Simulation summary

ZrTiCS [P63mc]
functional: r2SCAN
orbital-resolved DOS at E_F for Zr 4d (eV⁻¹ per Zr atom): 0.29
orbital-resolved DOS at E_F for Ti 3d (eV⁻¹ per Ti atom): 0.50
orbital-resolved DOS at E_F for C 2p (eV⁻¹ per C atom): 0.026
orbital-resolved DOS at E_F for S 3p (eV⁻¹ per S atom): 0.028

La₂PdIn [P4/mmm]
functional: r2SCAN
absorption cross section per unit volume of a small sphere in water from 400 to 700 nm: 20 μm²/μm³
absorption cross section per unit volume of a small sphere in water from 700 to 1350 nm: 5.4 μm²/μm³